Computed values

(110) surface of silicon with every outermost atom terminated by a single hydrogen atom, etch step (*Si)(*SiH)SiBr2 + HBr(g) → (*Si)SiBr3 + *SiH2 (HBr breaking the Si-Si chain bond; once the site has reacted with 1 HBr), cell area 1.25 nm² by r2SCAN+rVV10 -> Si-Br distance at the transition state (a bond that the reaction forms) 3.06 Å, Si-H distance at the transition state (a bond that the reaction forms) 1.68 Å, scissile Br–H bond length in the transition structure 2.10 Å, TS bond distance of the Si–Si bond cleaved in the reaction 2.80 Å, lower bound on the imaginary frequency of the transition state 444 cm^-1